First-principles data

Compound	Space group	Case	Functional	V/N [Å³/atom]
AlBNSb	Cm	-1.5% uniaxial strain along [010]	DFT (r2SCAN)	15.7